DFT results

[CCSD(T)//PBE0-D3(BJ)] the gas-phase reaction Ni(CO)3(CNMe) → Ni(CO)2(CNMe) + CO, CNMe: methyl isocyanide: bond-breaking enthalpy at 298 K = 125.4 kJ/mol
[ωB97M(2)//PBE0-D3(BJ)] gas-phase reaction SeH(iBu) → SeH + iBu: bond-breaking enthalpy at 298 K = 270.8 kJ/mol
[ωB97M(2)//PBE0-D3(BJ)] the gas-phase reaction ScCl3(NH2Me) → ScCl3 + MeNH2 (remark: not checked against measurements): bond-breaking enthalpy at 298 K = 171.3 kJ/mol
[r2SCAN-D4//PBE0-D3(BJ)] gas-phase reaction ZnCl → Zn + Cl: bond-breaking enthalpy at 298 K = 233.6 kJ/mol
[ωB97M-V//PBE0-D3(BJ)] gas-phase reaction BCl2(OEt) → BCl(OEt) + Cl (remark: not checked against measurements): bond-breaking enthalpy at 298 K = 510.9 kJ/mol, G(products) − G(reactants) at 298 K and 1 bar = 467 kJ/mol, G(products) − G(reactants) at 500 K and 1 bar = 437 kJ/mol, G(products) − G(reactants) at 700 K and 1 bar = 408 kJ/mol
[CCSD(T)//PBE0-D3(BJ)] gas-phase reaction LaCl3(AsH3) → LaCl3 + AsH3 (remark: not checked against measurements): bond-breaking enthalpy at 298 K = 57.1 kJ/mol
[ωB97M(2)//PBE0-D3(BJ)] the gas-phase reaction Ru(PhEt)(chd) → Ru(PhEt) + chd, PhEt: ethylbenzene, chd: 1,3-cyclohexadiene (remark: not checked against measurements; far from the other functionals): bond-breaking enthalpy at 298 K = 403.9 kJ/mol
[PBE0-D3(BJ)] gas-phase reaction Cr(CO)5(SMe2) → Cr(CO)4(SMe2) + CO (remark: this method missed its lab check): bond-breaking enthalpy at 298 K = 164.3 kJ/mol, ΔS of reaction at T = 298 K and p = 1 bar = 162 J/(mol K)